Computed values

orthorhombic ZnBeO2 (Pna21), carriers: electrons / a model fitted to full electron-phonon transport (PBEsol, on bands fitted to HSE06's) / peak power factor with electrons 5 μW/(cm K²)